Computed values

formula  symmetry  functional  enthalpy of formation [eV atom⁻¹]
tetragonal Ag2 B1 Ga1 Se4  I-4, tetragonal  DFT (LDA)  -0.23